{"compound": "GaAl3AsSb3", "space_group": "P3m1", "system": "uniaxial strain ε = +2.4% along [0001]", "method": "GGA-PBEsol", "volume per atom [Å³ per atom]": 28.1}
{"compound": "NaHgSbS4", "space_group": "I-4", "method": "WC", "computed minimum vertical band gap [eV]": 1.678}
{"compound": "Ag3Mg2BiO6", "space_group": "C2/m", "method": "HISS+SOC", "computed band gap [eV]": 2.33}
{"compound": "V2Pd8NiRu", "space_group": "C2/m", "method": "r²SCAN", "remark": "without LO-TO splitting", "top zone-centre optical mode [cm⁻¹]": 241}